First-principles data

Q: What does PBEsol give for the (010) surface of SrSnS2 (P21/m) (6.2 Å film)?
A: The EA is 3.8 eV.

Q: What does r2SCAN give for trigonal InCdTiCl6(11-20) (P312, trigonal) (film thickness 9.9 Å)?
A: The EA is 4.7 eV.

Q: What does PBEsol give for V_{Cl}[0] in a sheet of CoCl3 (supercell of 32 atoms) (remark: doubtful)?
A: The EA is 5.8 eV.

Q: What does HSE06@PBE give for rhombohedral Zn2STe(11-20) (R3m, rhombohedral) (film thickness 6.1 Å)?
A: The EA is 3.4 eV.

Task: estimate the LDA result for a sheet of Sn5S8Se2 (C2/m) (2 layers).
Answer: EA 5.5 eV

Q: What does r2SCAN give for hexagonal K2NaBi(10-10) (P63/mmc, hexagonal) (film thickness 4.9 Å)?
A: The EA is 1.5 eV.

Q: What does LDA give for a two-dimensional (2D) nanosheet of orthorhombic ScSeCl (Pmmn, orthorhombic) (3 monolayers)?
A: The EA is 4.7 eV.

Q: What does HSE06 give for the (001) surface of Na2HgF4 (C2/m) (5.1 Å film)?
A: The EA is 3.3 eV.

Q: What does LDA give for a two-dimensional (2D) nanosheet of monoclinic SnPtS3Se (Cm, monoclinic) (3 monolayers) (remark: doubtful)?
A: The EA is 5.3 eV.

Q: What does rVV10 give for a two-dimensional (2D) nanosheet of triclinic Bi3Sb3S2Te7 (P1, triclinic) (2 monolayers) (remark: doubtful)?
A: The EA is 4.5 eV.

Q: What does r²SCAN+rVV10 give for rhombohedral Y2NiZnO6(11-20) (R-3, rhombohedral) (film thickness 8.1 Å)?
A: The EA is 5.9 eV.

Task: estimate the LDA result for the (110) surface of post-perovskite MgGeO3 (Cmcm) (10.8 Å film).
Answer: EA 4.3 eV

Q: What does HSE06 give for trigonal BaVAsO6(11-20) (P312, trigonal) (film thickness 10.0 Å)?
A: The EA is 4.5 eV.

Q: What does r2SCAN give for tetragonal CsNaPo(100) (P4/nmm, tetragonal) (film thickness 13.4 Å)?
A: The EA is 2.1 eV.

Q: What does r2SCAN give for the (100) surface of Ca2BeN2 (I4/mmm) (3.5 Å film)?
A: The EA is 1.3 eV.

Q: What does PBEsol give for tetragonal Mg3SnSe4(100) (I-42m, tetragonal) (film thickness 15.4 Å)?
A: The EA is 5.3 eV.